* GaAl3N4 in P3m1, #156, external pressure of 15 GPa: PBEsol lowest optical phonon at the zone centre (negative if imaginary) 128.7 cm⁻¹, mean lattice thermal conductivity at 300 K 180.3 W/(m K), lattice thermal conductivity across the c axis at 300 K 221.7 W/(m K), lattice thermal conductivity along the c axis at 300 K 97.51 W/(m K), mean lattice thermal conductivity at 300 K with a single isotope of each element 188.8 W/(m K)